At the rev-vdW-DF2//r2SCAN+rVV10 level, the reaction Cl(g) → Cl(surface) on Cl-covered Co(0001) at a coverage of 4.8 Cl atoms/nm², starting from the clean surface (in-plane supercell area: 0.63 nm2) (remark: r2SCAN+rVV10 missed its lab check) shows a mean ΔE$_{rxn}$ from zero up to this coverage of -3.77 eV.